At the GGA-PBEsol level, the band of the O-C stretch of CH3 bonded to O (mixed with the Hf-O stretch of O bonded to C and Hf; the higher in wavenumber of 2 such; one mode per cell) at the reacting site after the step O-Hf(OMe)3* + H2O → O-Hf(OH)(OMe)2* + MeOH (earlier: Hf(OMe)4 monomer binds at O-H and loses OMe as MeOH) on (101)-oriented alpha-cristobalite SiO2 with 4.9 Q3 Si-OH surface sites per nm² (1.6 nm² cell) (remark: not checked against measurements; the product may have lower forms; rough, from few k-points) shows an IIR per cell (in-plane, x + y) of 160 km/mol.